Simulation summary

1. Si at the Σ3 symmetric tilt boundary with (111) boundary plane and [1-10] tilt axis in fcc Cu, solute concentration at the boundary of 1 atom/0.66 nm²: PBEsol (remark: the same calculation in r2SCAN missed its lab check) min E_seg vs. substitutional solute in bulk Cu (E_seg < 0: segregation favored) -0.02 eV